First-principles data

crystal  space group  case  functional  remark  formation energy [eV]
Cd2Hg2Se3Te  P1  neutral Se vacancy (site 1 of 3), 32-atom cell, from the pure elements  r2SCAN  -  1.97
Hf2TiMo3N6  P1  neutral N vacancy (site 1 of 2), 36-atom cell, from the pure elements  HSE06  doubtful: it includes the strain energy of another functional's geometry  3.14
ordered In$_{0.625}$Ga$_{0.375}$Se$_{0.5}$S$_{0.5}$  P1  neutral Va$_{Se}$ center (site 4 of 4), 32-atom host supercell, chemical potentials taken from the elemental phases  PET-MAD-S 1.6+D3(BJ) (machine-learned potential)  -  2.45
UBiTe  P4/nmm  neutral Va$_{Te}$ center, 24-atom host supercell, chemical potentials taken from the elemental phases  PBEsol  -  3.90
CeAgCd2  Fm-3m  neutral Ag-on-Cd antisite, 32-atom cell, from the pure elements  MACE-MPA-0 (machine-learned potential)  -  0.16
InGa$_2$PAs$_2$  Cm  neutral Va$_{P}$ center, 36-atom host supercell, chemical potentials taken from the elemental phases  r2SCAN  -  3.21
In$_4$Ga$_2$N$_5$As  P1  neutral Ga$_{i}$ center, 24-atom host supercell, chemical potentials taken from the elemental phases  HSE06  doubtful: it includes the strain energy of another functional's geometry  3.24
LaRhPdSbAs  P4/nmm  neutral Rh vacancy, 30-atom cell, from the pure elements  HSE06  doubtful: it includes the strain energy of another functional's geometry  2.09
Pt$_3$Te$_8$  R$\bar{3}$  neutral H$_{i}$ center, tellurium-rich, 33 atoms/cell  optB88-vdW  doubtful: it includes the strain energy of another functional's geometry  0.69
Zr3Co2PdAl3  P31m  neutral Al-on-Zr antisite, 27-atom cell, from the pure elements  PET-OMAD-S (machine-learned potential)  -  1.07
CsRhSe$_2$  R3m  neutral Va$_{Cs}$ center, 28-atom host supercell, chemical potentials taken from the elemental phases  r2SCAN  -  1.54
NbWS$_4$  P1  neutral Va$_{Nb}$ center, 36-atom host supercell, chemical potentials taken from the elemental phases  r2SCAN  doubtful: it includes the strain energy of another functional's geometry  7.10
W3CrCN3  P3m1  neutral Cr-on-W antisite (site 2 of 3), 32-atom cell, from the pure elements  r²SCAN+rVV10  -  -0.15
Cs$_2$InCrBr$_6$  Fm$\bar{3}$m  neutral Va$_{Br}$ center, 30-atom host supercell, chemical potentials taken from the elemental phases  PBEsol  not the ground state  1.96
Sr$_2$AuAl$_7$  P4mm  neutral Au$_{i}$ center, 40-atom host supercell, chemical potentials taken from the elemental phases  optB88-vdW  doubtful: it includes the strain energy of another functional's geometry  1.21
SrLaPt2P2  P-3m1  neutral Pt vacancy, 24-atom cell, from the pure elements  r2SCAN  -  1.52